DFT results

Compound & Symmetry & System & Method & Remark & Result \\
\hline
beta-Si$_{3}$N$_{4}$ & - & Zr$_\text{Si}$, net magnetization 0 μB (q = 0), 1 μB (q = -1) & HISS + one-dimensional multiphonon theory with HSE06 coupling & such values missed their lab check badly, and real capture can be far faster & direct multiphonon capture cross-section at 300 K (electron capture at charge 0) 5.4e-16 cm² \\
bixbyite In$_{2}$O$_{3}$ & No. 206 & Cr$_\text{In}$, In site with 6 O ligands, mean bond length 2.18 Å, net spin moment 2 μB when the charge is +1 and 3 μB when it is 0, metastable geometry at charge +1 & HISS + one-dimensional multiphonon theory with HSE06 coupling & other routes probably dominate; depends on where the coupling is taken; such values missed their lab check badly, and real capture can be far faster & direct multiphonon capture cross-section at 300 K (electron capture at charge +1) 1.5e-20 cm² \\